At the r2SCAN, averaged at 300 K level, Be2SiS4 in I-4 shows an average hole effective mass of 1.11 m0.

At the r2SCAN+rVV10, averaged at 300 K level, CrI3 in P6_3/mcm shows an average hole effective mass of 1.21 m0.

At the r2SCAN, averaged at 300 K level, Ca3MgSi2 in P2_1/m shows an average hole effective mass of 0.45 m0.

According to r2SCAN+rVV10, averaged at 300 K, Na4CuAgAs2 in Pmma has an average hole effective mass of 0.37 m0.